Simulation summary

the gas-phase protolysis MoHCp(CO)3 + HCOOH → Mo(HCOO)Cp(CO)3 + H2 by transition-state theory with Eckart tunneling on r2SCAN-D4//ωB97X-D3(BJ) (remark: the same calculation in ωB97M-V missed its lab check on rates) -> log₁₀ of the rate coefficient in cm³ molecule⁻¹ s⁻¹ at 100 °C in the high-pressure limit -37.5, log₁₀ of the rate coefficient in cm³ molecule⁻¹ s⁻¹ at 200 °C in the high-pressure limit -32.6, log₁₀ of the rate coefficient in cm³ molecule⁻¹ s⁻¹ at 300 °C in the high-pressure limit -29.3, log₁₀ of the rate coefficient in cm³ molecule⁻¹ s⁻¹ at 400 °C in the high-pressure limit -27.0
N_O with an additional F near the a-SiO2/a-InGaZnO4 interface, model 2, 1.5 Å into the amorphous InGaZnO4 from interface 1 by HSE06 (remark: one site in one model; the glass itself may hold the carrier; the defect moves or rebonds away from this site; includes a wider rearrangement of the stack; an unsure charge correction; its depth differs with its charge; this method missed its lab check) -> (+4/+3) charge transition level above the a-InGaZnO4 VBM 1.80 eV, (+3/0) charge transition level above the a-InGaZnO4 VBM 1.89 eV
gaseous Rh(NH2)2F4 by PW6B95-D3(BJ)//ωB97X-D3(BJ) (remark: the doublet is spin-contaminated, so the true gap may be twice this) -> ΔE(doublet − quartet) 41.0 kJ mol⁻¹
clean NiAl(110) surface, ordered monolayer of the carboxylic acid C13H10O2 (R-COOH → RCOO* + ½ H2, R = biphenyl-4-yl), 4.33 molecules per nm², 2 per cell by BEEF-vdW on rev-vdW-DF2 geometries (remark: this kind of calculation missed its lab check; such changes were mostly too negative) -> work function shift ΔΦ on coating -1.98 eV